First-principles data

Within PET-MAD-S 1.6 (machine-learned potential), YScGa [P4/nmm] is found to have an average volume per atom of 24.5 Å^3/atom.
Within PET-OMAD-S+D3(BJ) (machine-learned potential), Cu4Zn2SiGeSe8 [Amm2] is found to have an average volume per atom of 20.4 Å^3/atom.
A (10-10)-oriented surface of Pd6Cu2Ge [P-62m] (6.3 Å thick layer) was studied in DFT (r2SCAN), where its work function Φ equals 4.79 eV.
Within DFT (r2SCAN), a neutral V_F center (site 5 of 6) in a sheet of MnAs2F12 (45-atom supercell) is found to have a net spin magnetic moment per cell of 14 μB and a largest on-site spin moment of 4.616 μB.